First-principles data

## crystalline PtTa on amorphous HfSiO4 with 2 O/nm² between them
DFT (r2SCAN) results
remark: a learned potential made the glass
work function of the parted electrode: 4.806 eV
unrelaxed work of separation: 1.934 J/m²

## crystalline HfTaN2 on amorphous HfO2 with 7 O/nm² between them
DFT (r2SCAN) results
remark: a learned potential made the glass
work function of the parted electrode: 5.764 eV

## amorphous HfSiO4 with a crystalline NbTaN2 overlayer, interfacial oxygen 7 nm⁻²
DFT (r2SCAN) results
remark: a learned potential made the glass
work function of the parted electrode: 6.415 eV

## amorphous HfO2 with a Sb3Al overlayer
DFT (r2SCAN) results
remark: a learned potential made the glass
work function of the parted electrode: 4.363 eV
unrelaxed work of separation: 1.299 J/m²

## amorphous ZrO2 with a largely disordered AlZn overlayer, interfacial oxygen 7 nm⁻²
DFT (r2SCAN) results
remark: a learned potential made the glass
work function of the parted electrode: 5.002 eV

## amorphous ZrO2 with a crystalline W3VC4 overlayer
DFT (r2SCAN) results
remark: a learned potential made the glass
work function of the parted electrode: 4.099 eV
unrelaxed work of separation: 1.449 J/m²

## crystalline Sc on amorphous Al2O3 with 4.5 O/nm² between them
DFT (r2SCAN) results
remark: a learned potential made the glass
work function of the parted electrode: 3.216 eV
unrelaxed work of separation: 3.728 J/m²

## amorphous HfSiO4 with a Nb3Pt overlayer
DFT (r2SCAN) results
remark: a learned potential made the glass
work function of the parted electrode: 3.931 eV
unrelaxed work of separation: 1.762 J/m²

## amorphous Al2O3 with a Ru3Al overlayer
DFT (r2SCAN) results
remark: a learned potential made the glass
work function of the parted electrode: 4.410 eV
unrelaxed work of separation: 1.834 J/m²

## amorphous HfO2 with a largely disordered Cd3Mo overlayer, interfacial oxygen 4.5 nm⁻²
DFT (r2SCAN) results
remark: a learned potential made the glass
work function of the parted electrode: 4.960 eV

## SbW on amorphous Al2O3
DFT (r2SCAN) results
remark: a learned potential made the glass
work function of the parted electrode: 4.415 eV
unrelaxed work of separation: 0.178 J/m²

## HfLu on amorphous ZrO2
DFT (r2SCAN) results
remark: a learned potential made the glass
work function of the parted electrode: 3.231 eV
unrelaxed work of separation: 4.324 J/m²

## amorphous HfO2 with a largely disordered Sc3Tl overlayer
DFT (r2SCAN) results
remark: a learned potential made the glass
work function of the parted electrode: 3.163 eV
unrelaxed work of separation: 4.087 J/m²

## amorphous HfO2 with a crystalline Hf3ScN4 overlayer
DFT (r2SCAN) results
remark: a learned potential made the glass
work function of the parted electrode: 2.637 eV
unrelaxed work of separation: 2.608 J/m²

## crystalline Ta3Ti on amorphous ZrO2 with 7 O/nm² between them
DFT (r2SCAN) results
remark: a learned potential made the glass
work function of the parted electrode: 4.409 eV
unrelaxed work of separation: 2.337 J/m²

## Ti3Ca on amorphous Al2O3
DFT (r2SCAN) results
remark: a learned potential made the glass
work function of the parted electrode: 2.761 eV
unrelaxed work of separation: 2.739 J/m²

## amorphous Al2O3 with a crystalline Hf3MoC4 overlayer
DFT (r2SCAN) results
remark: a learned potential made the glass
work function of the parted electrode: 3.466 eV
unrelaxed work of separation: 1.510 J/m²

## crystalline IrPt on amorphous ZrO2 with 2 O/nm² between them
DFT (r2SCAN) results
remark: a learned potential made the glass
work function of the parted electrode: 5.992 eV
unrelaxed work of separation: 1.723 J/m²

## amorphous ZrO2 with a crystalline Zr3NbC4 overlayer, interfacial oxygen 7 nm⁻²
DFT (r2SCAN) results
remark: a learned potential made the glass
work function of the parted electrode: 5.103 eV

## amorphous HfO2 with a crystalline Ta3Ni overlayer, interfacial oxygen 7 nm⁻²
DFT (r2SCAN) results
remark: a learned potential made the glass
work function of the parted electrode: 4.600 eV
unrelaxed work of separation: 3.112 J/m²

## amorphous Al2O3 with a crystalline Ta3WN4 overlayer, interfacial oxygen 4.5 nm⁻²
DFT (r2SCAN) results
remark: a learned potential made the glass
work function of the parted electrode: 6.038 eV

## amorphous HfO2 with a largely disordered RhZr overlayer
DFT (r2SCAN) results
remark: a learned potential made the glass
work function of the parted electrode: 3.482 eV
unrelaxed work of separation: 3.731 J/m²

## amorphous Al2O3 with a largely disordered ScTa overlayer
DFT (r2SCAN) results
remark: a learned potential made the glass
work function of the parted electrode: 3.291 eV
unrelaxed work of separation: 4.475 J/m²

## amorphous HfO2 with a crystalline Pt3W overlayer, interfacial oxygen 4.5 nm⁻²
DFT (r2SCAN) results
remark: a learned potential made the glass
work function of the parted electrode: 6.112 eV
unrelaxed work of separation: 2.648 J/m²

## crystalline Ta3TiN4 on amorphous Al2O3 with 7 O/nm² between them
DFT (r2SCAN) results
remark: a learned potential made the glass
work function of the parted electrode: 6.447 eV

## amorphous HfO2 with a crystalline HfWC2 overlayer, interfacial oxygen 4.5 nm⁻²
DFT (r2SCAN) results
remark: a learned potential made the glass
work function of the parted electrode: 5.077 eV

## amorphous HfO2 with an OsW overlayer
DFT (r2SCAN) results
remark: a learned potential made the glass
work function of the parted electrode: 4.476 eV
unrelaxed work of separation: 2.877 J/m²

## amorphous Al2O3 with a crystalline W3Cd overlayer
DFT (r2SCAN) results
remark: a learned potential made the glass
work function of the parted electrode: 4.637 eV
unrelaxed work of separation: 2.094 J/m²

## amorphous HfO2 with a largely disordered Ru3Ba overlayer
DFT (r2SCAN) results
remark: a learned potential made the glass
work function of the parted electrode: 2.573 eV
unrelaxed work of separation: 2.738 J/m²

## amorphous Al2O3 with a crystalline Nb overlayer
DFT (r2SCAN) results
remark: a learned potential made the glass
work function of the parted electrode: 4.455 eV
unrelaxed work of separation: 3.006 J/m²

## amorphous ZrO2 with a largely disordered Al3Zn overlayer, interfacial oxygen 7 nm⁻²
DFT (r2SCAN) results
remark: a learned potential made the glass
work function of the parted electrode: 4.525 eV

## Cd3Ca on amorphous Al2O3
DFT (r2SCAN) results
remark: a learned potential made the glass
work function of the parted electrode: 2.766 eV
unrelaxed work of separation: 1.497 J/m²